[HISS] Bi2Ni3Te2 (110) surface (C2/m), t_film = 11.3 Å: average DOS within approximately ±0.2 eV of the Fermi level = 0.360 states/eV per atom
[TASK] Ta2BSe2 (R-3m), nanosheet, N = 2 layers: average DOS within approximately ±0.2 eV of the Fermi level = 0.272 states/eV per atom
[r2SCAN] Ti2Ru3Ga (P4/mmm), (101) surface, 11.5 Å film: average DOS within approximately ±0.2 eV of the Fermi level = 0.461 states/eV per atom
[PBEsol] ZrGaSe (P4/nmm), (100) surface, 9.1 Å film: average DOS within approximately ±0.2 eV of the Fermi level = 0.646 states/eV per atom
[MS-PBEl] Co4Ni (C2/m), (100) surface, 3.5 Å film: average DOS within approximately ±0.2 eV of the Fermi level = 0.809 states/eV per atom, DOS spin polarization near EF = -64.03 %, maximum local spin moment = 1.983 μ_B
[HSE06] SnPt2MgSr (100) surface (I-4m2), t_film = 8.7 Å: average DOS within approximately ±0.2 eV of the Fermi level = 0.391 states/eV per atom
[r2SCAN+D3(BJ)] IrNb2S6 (C2/m), nanosheet, N = 2 layers: average DOS within approximately ±0.2 eV of the Fermi level = 0.152 states/eV per atom
[HSE06] Al5Ru6Ti (010) surface (Cmmm), t_film = 12.7 Å: average DOS within approximately ±0.2 eV of the Fermi level = 0.511 states/eV per atom
[PBEsol] Pd4W (10-11) surface (R-3m), t_film = 7.1 Å: average DOS within approximately ±0.2 eV of the Fermi level = 1.363 states/eV per atom
[r2SCAN] Fe2Ge (10-10) surface (P-62m), t_film = 5.7 Å: average DOS within approximately ±0.2 eV of the Fermi level = 0.691 states/eV per atom, DOS spin polarization near EF = -39.96 %, maximum local spin moment = 2.927 μ_B
[r2SCAN+rVV10] Cu2Co3 (10-11) surface (R-3m), t_film = 4.3 Å: average DOS within approximately ±0.2 eV of the Fermi level = 0.669 states/eV per atom, DOS spin polarization near EF = -58.33 %, maximum local spin moment = 2.043 μ_B
[PBEsol] AuTa, (101)-oriented film, parent-cubic {221} orientation, thickness of about 8 Å, with replacement of the outermost gold by copper: average DOS within approximately ±0.2 eV of the Fermi level = 0.624 states/eV per atom
[r2SCAN] ZnCoLa (P-62m): average DOS within approximately ±0.2 eV of the Fermi level = 0.666 states/eV per atom
[r2SCAN+SOC] TiCuGe (11-20) surface (P6_3mc), t_film = 8.1 Å: average DOS within approximately ±0.2 eV of the Fermi level = 0.682 states/eV per atom
[WC] Al5Ni2Co2Ru (110) surface (P4mm), t_film = 4.1 Å: average DOS within approximately ±0.2 eV of the Fermi level = 0.984 states/eV per atom, DOS spin polarization near EF = -22.80 %, maximum local spin moment = 0.655 μ_B
[r2SCAN+SOC] ZrPt4Pd (Cmcm), (010) surface, 17.8 Å film: average DOS within approximately ±0.2 eV of the Fermi level = 0.697 states/eV per atom
[HSE06] manganese aluminum (P4/mmm): average DOS within approximately ±0.2 eV of the Fermi level = 0.484 states/eV per atom, DOS spin polarization near EF = -52.04 %, maximum local spin moment = 3.494 μ_B; vs experiment: MnAl (τ, P4/mmm): ordered moment = 1.94 μB (for Mn)
[r2SCAN] AlTi8 (001) surface (I4/mmm), t_film = 7.9 Å: average DOS within approximately ±0.2 eV of the Fermi level = 1.339 states/eV per atom
[r2SCAN+rVV10] Co5Fe4 (100) surface (I4/mmm), t_film = 8.4 Å: average DOS within approximately ±0.2 eV of the Fermi level = 0.552 states/eV per atom, DOS spin polarization near EF = -54.12 %, maximum local spin moment = 3.219 μ_B
[MVS] CoMnSe2 (P-4m2): average DOS within approximately ±0.2 eV of the Fermi level = 0.753 states/eV per atom, average band velocity magnitude at EF = 3.051 10⁵ m/s, DOS spin polarization near EF = -14.03 %, maximum local spin moment = 3.864 μ_B
[HSE06] Nb2CSb (11-20) surface (R-3m), t_film = 6.5 Å: average DOS within approximately ±0.2 eV of the Fermi level = 0.534 states/eV per atom
[PBEsol] SnAg4Au (010) surface (Amm2), t_film = 9.2 Å: average DOS within approximately ±0.2 eV of the Fermi level = 0.355 states/eV per atom
[r2SCAN+SOC] AlRuTi4N2 (11-20) surface (P-6m2), t_film = 4.4 Å: average DOS within approximately ±0.2 eV of the Fermi level = 0.723 states/eV per atom
[r2SCAN] WYO4 (Cmmm): average DOS within approximately ±0.2 eV of the Fermi level = 0.404 states/eV per atom
[PBEsol] Al5Ag2Ni (11-20) surface (R3m), t_film = 4.3 Å (remark: doubtful: the cells may differ in a second way, such as a distortion that only some of them made, so their differences needn't come from the stated change): average DOS within approximately ±0.2 eV of the Fermi level = 0.499 states/eV per atom
[PBEsol] Ga3Co4Ta (100) surface (I4/mmm), t_film = 6.1 Å: average DOS within approximately ±0.2 eV of the Fermi level = 0.641 states/eV per atom, maximum local spin moment = 0.000 μ_B
[PBEsol] PdPtBa2, (100)-oriented film, ~11 Å thick, indexed on the ordered crystal's axes, outermost Pd replaced by Au: average DOS within approximately ±0.2 eV of the Fermi level = 0.440 states/eV per atom
[PBEsol] ZnCo3 (P4/mmm): average DOS within approximately ±0.2 eV of the Fermi level = 1.152 states/eV per atom, average band velocity magnitude at EF = 2.577 10⁵ m/s, DOS spin polarization near EF = -67.67 %, Voigt–Reuss–Hill shear modulus = 85.72 GPa, polycrystalline Young's modulus (Hill) = 224.3 GPa, elastic stiffness constant C11 = 317.7 GPa
[r2SCAN] AlNiCoRu (I-4m2): average DOS within approximately ±0.2 eV of the Fermi level = 0.735 states/eV per atom, average band velocity magnitude at EF = 3.338 10⁵ m/s, DOS spin polarization near EF = -48.56 %, maximum local spin moment = 1.805 μ_B
[SG4] AuPt2 (0001) surface (P-3m1), t_film = 7.0 Å (remark: doubtful): average DOS within approximately ±0.2 eV of the Fermi level = 1.481 states/eV per atom
[r2SCAN+D3(BJ)-ATM] ScAg3Zn2 (P63/mmc), (10-10) surface, 7.7 Å film: average DOS within approximately ±0.2 eV of the Fermi level = 0.532 states/eV per atom
[r2SCAN+SOC] InAgPtSc (110) surface (F-43m), t_film = 11.6 Å (remark: doubtful): average DOS within approximately ±0.2 eV of the Fermi level = 0.488 states/eV per atom